When a surface Cu atom (bonded to 9 Cu, and to Cl of the adsorbate; level with the adsorbate-free surface's top heavy atom; one of 4 alike) beside reacted SiMeCl3 (split into CH3Cl2Si (on Cu) and Cl (on Cu)) on bare Cu(111) (coverage 1.14 per nm²) is calculated with RPBE ΔSCF on r2SCAN+rVV10 geometries (remark: its lab check passed, but had no case like this; other products may be lower), the E_B(Cu 2p3/2) (E_F = 0, calibrated to one experimental line) is 932.60 eV and the Cu 2p3/2 core-level shift with respect to the substrate line is -0.21 eV.